Calculated properties

| crystal | space group | theory | lowest zone-centre optic mode frequency (negative when imaginary) [cm-1] |
|---|---|---|---|
| HfMg7 | No. 225 | MACE-MPA-0 (machine-learned potential) | 78.27 |